Computed values

beta-Si₃N₄, C-vacancy pair (C_Si–V_N), charge 0, spin 1/2, on the N site with 3 Si at a mean 1.73 Å, about Cs symmetry, nucleus: Si with 4 N at 1.72 to 1.76 Å, 2.83 Å from the atom with the most spin, mean of 2 alike | r2SCAN on HSE06 geometries (remark: the isotropic part lacks core polarization) | ²⁹Si Fermi contact term -44.5 MHz | b(²⁹Si) (A∥ = a + 2b) -2.52 MHz
c-Si, vanadium in an interstitial position, charge +2, spin 3/2, about Td symmetry, nucleus: Si with 4 Si at 2.35 to 2.36 Å, 5.96 Å from the atom with the most spin, mean of 12 alike | PBEsol on HSE06 geometries (remark: the isotropic part lacks core polarization) | ²⁹Si Fermi contact term -1.61 MHz | b(²⁹Si) (A∥ = a + 2b) -0.30 MHz
4H-SiC [P63mc], interstitial Ti, 4H polytype, charge 0, spin 1, about Cs symmetry, nucleus: Si with 4 C at 1.79 to 1.99 Å and 1 Ti at 2.22 Å, 2.22 Å from the atom with the most spin, mean of 2 alike | HSE06 (remark: the ground state is unsure; the isotropic part lacks core polarization) | ²⁹Si Fermi contact term -3.27 MHz | b(²⁹Si) (A∥ = a + 2b) -2.72 MHz
alpha-quartz SiO2 [P3221], vacancy of Si, charge -3, spin 1/2, about C1 symmetry, nucleus: Si with 4 O at 1.57 to 1.66 Å, 3.75 Å from the atom with the most spin | DD-PBE0 on HSE06 geometries (remark: HSE06, which gave the structure, may spread the hole too far; the isotropic part lacks core polarization) | ²⁹Si Fermi contact term -23.7 MHz | b(²⁹Si) (A∥ = a + 2b) -3.68 MHz